Simulation summary

formula  space group  case  functional  remark  result
Ba3SnN  P63/mmc  (11-20) surface, 7.6 Å film  r²SCAN+SOC  -  work function 2.2 eV
Zr2GaC (11-20)  R3m, #160  9.9 Å slab  vdW-DF3-opt1  -  work function 3.0 eV
BaIr2PdGa4 (11-20)  R-3m, #166  10.6 Å slab  BEEF-vdW  doubtful  density of states within about 0.2 eV of the Fermi energy 0.506 states/eV per atom
NbVO5  Pmn21  Mo substituting for Nb, 25% Mo  HISS  doubtful: differences from other cells or methods may come from unequal k-meshes, smearings or other settings  largest local spin magnetic moment μ_spin 0.757 μB
Cr3N  P6322  (11-20) surface, 6.9 Å film  HSE12s  -  work function 3.7 eV
TiPd5Si  P4/mmm, #123  V_Pd^× center (11-fold site), cell size N_atoms = 28  MS2  -  density of states within about 0.4 eV of the Fermi energy 0.526 states/eV per atom
Rb2LiCrBr6 (10-10)  P-3m1, #164  18.9 Å slab  HISS  -  CBM depth below vacuum 3.4 eV
Hf2CoNiSi2Ge2  Pm, #6  -  PBEsol  -  atomic volume 14 Å3/atom
La2PdAs  Cmcm, #63  Pd_As^× center, vs. pure elements, 32 atoms/cell  PET-OMat-S (machine-learned potential)  -  formation enthalpy 2.1 eV
wurtz-stannite Cu2CdSiS4  -  Ge_Cu center, substituted fraction x = 1/8  PBEsol  doubtful  net spin magnetic moment per cell 0.260 μB; largest local spin magnetic moment μ_spin 0.059 μB
La3Ti4O12  Amm2, #38  Ti_La^× center (site 2 of 3), cell size N_atoms = 38  r²SCAN  -  density of states within about 0.4 eV of the Fermi energy 0.347 states/eV per atom
GeSi4O10  F222, #22  V_O^× center (site 3 of 3), vs. pure elements, 30 atoms/cell  r²SCAN  doubtful: two programs disagree under PBEsol  formation enthalpy 5.9 eV
Ti2NbPd8  P-1, #2  -  PBEsol  -  density of states within about 0.4 eV of the Fermi energy 0.584 states/eV per atom
Ti9Ge2Te16  C2/m, #12  pair in the middle configuration  MACE-MPA-0 (machine-learned potential)  doubtful: it includes the strain energy of another functional's geometry  E(pair) − E(isolated defects) -0.122 eV
Ge5Si  P-62m, #189  -  TM  doubtful: it includes the strain energy of another functional's geometry  formation energy from the elements 0.0 eV atom⁻¹
Zr2TiGeO8  C222, #21  Ti_i^× center, vs. pure elements, 48 atoms/cell  mBEEF  doubtful: it includes the strain energy of another functional's geometry  formation enthalpy 1.0 eV